First-principles data

HSE06 on r2SCAN+rVV10 geometries gives charge-compensated Al/Gd co-doped polar orthorhombic HfO2 (Pca2_1) with Al on 6.25% and Gd on 6.25% of cation sites and vacancies on 3.12% of O sites (zero stress, one Hf28Al2Gd2O62 SQS supercell, coherent switching path through the t-phase) (remark: not checked against measurements; the polar phase is strongly distorted; the tetragonal structure is distorted; the reversed state isn't stable) a kinetic barrier to reach the tetragonal polymorph of 10.8 meV per formula unit.
HSE06 on r2SCAN+rVV10 geometries gives polar orthorhombic (Pca21) ZrO2 with Ga on 6.25% of the cation sites and compensating vacancies on 1.56% of the O sites ((001)-oriented film at 0% epitaxial strain, biaxial, one Zr30Ga2O63 special quasirandom structure, uniform switching through the t-phase) (remark: not checked against measurements; the reversed state isn't stable) a kinetic barrier to reach the tetragonal polymorph of 10.4 meV per formula unit.
r2SCAN+rVV10 predicts that polar orthorhombic (Pca21) HfO2 with Gd on 12.5% of the cation sites and compensating vacancies on 3.12% of the O sites ((111)-oriented film at -2% epitaxial strain, biaxial, one Hf28Gd4O62 special quasirandom structure, uniform switching through the t-phase) (remark: not checked against measurements; the tetragonal structure is distorted; the reversed state isn't stable) has a kinetic barrier to reach the tetragonal polymorph of 43.7 meV per formula unit.
HSE06 on r2SCAN+rVV10 geometries predicts that polar orthorhombic (Pca21) Hf0.5Zr0.5O2 with Y on 12.5% of the cation sites and compensating vacancies on 3.12% of the O sites ((111)-oriented film at +2% epitaxial strain, biaxial, one Hf14Zr14Y4O62 special quasirandom structure, uniform switching through the t-phase) (remark: not checked against measurements; the polar phase is strongly distorted; the tetragonal structure is distorted; the reversed state isn't stable) has a kinetic barrier to reach the tetragonal polymorph of 8.1 meV per formula unit.